Computed values

| compound | space group | theory | remark | energy of mixing from TlCu3Se2 and TlCu3S2 in the C2/m structure [meV/atom] |
|---|---|---|---|---|
| Tl2Cu6Se3S | Cm | r2SCAN | doubtful: the cell and its end members may not have kept one structure | 5.466 |